Calculated properties

We ran DFT-PBE on C1 N1 Zr2 (P4/mmm, No. 123) (remark: without LO-TO splitting) and found that its highest zone-center phonon is 501 cm⁻¹.
When VN (vanadium nitride) (P$\bar{6}$m2, No. 187) (in the TaN lattice) is calculated with DFT (LDA), the theoretical band gap is 0.00 eV. As measured, unstrained VN (NaCl type, Fm-3m) has a band gap of 0 eV (a metal, no gap).
We ran PET-MAD-S 1.6 (machine-learned potential) on Ge1 Ir1 Ni3 Si3 (Pm, No. 6) (under biaxial strain of -0.75% in the (001) plane) and found that its volume is 12.9 Å³ per atom.
We ran DFT-PBE on Ca2SbI (P3m1) (remark: doubtful) and found that its hole mass (harmonic mean over directions) is 0.813 m_e.
We ran DFT-r2SCAN on Y2TaNbO8 (C2) (-1.5% uniaxial strain along [001]) and found that its hole mass (harmonic mean over directions) is 1.930 m_e.
When GaAl2B3N6 (P3m1) (+1.5% shear strain between [11-20] and [1-100]) is calculated with DFT-r2SCAN, the theoretical smallest direct gap is 4.158 eV.
We ran DFT-PBEsol on InAl2Sb3 (P3m1) (+1.5% uniaxial strain along [1-100]) and found that its energy relative to the unstrained cell is 1.544 meV/atom and its uniaxial stress, positive in tension is 1.013 GPa.
We ran DFT-r2SCAN on hexagonal hafnium diboride (under biaxial strain of +2.4% in the (0001) plane) (remark: without LO-TO splitting) and found that its highest zone-center phonon is 725 cm⁻¹.
When C1 Cr1 Ti1 (R3m, No. 160) is calculated with MACE-MPA-0 (machine-learned potential), the bulk modulus is 161 GPa.
When K2SbNbO6 (Pmm2) (-3% biaxial strain in the (100) plane) is calculated with RPBE, the theoretical band gap is 1.29 eV.
We ran PBE+U on Al1 Mn2 O5 (Cmcm, No. 63) and found that its largest spin moment on one atom is 3.660 μB.
When ordered Hf$_{0.5}$Zr$_{0.5}$GeO$_4$ (C222, No. 21) is calculated with SevenNet-0 (machine-learned potential), the volume is 12.8 Å³ per atom.
We ran rev-vdW-DF2 on ordered W$_{0.5}$Mo$_{0.5}$S$_{0.5}$Te$_{1.5}$ (P3m1, No. 156) and found that its volume is 23.3 Å³ per atom.
When ZrTa2C3 (P-3m1) (+0.8% uniaxial strain along [0001]) is calculated with PET-OMAD-S (machine-learned potential), the lowest optical phonon at the zone centre (negative if imaginary) is 107.1 cm⁻¹.
When Ni2 Pd1 Pt1 Si4 (Pm, No. 6) ((100)-plane biaxial strain: +2.4%, cell clamped out of plane) is calculated with DFT-PBE, the density of states within about 0.4 eV of the Fermi level is 0.303 states/eV per atom.
When ordered CdS$_{0.5}$Se$_{0.25}$Te$_{0.25}$ (Pm, No. 6) (under 2 GPa pressure) is calculated with HSE06@PBE, the theoretical band gap is 1.12 eV.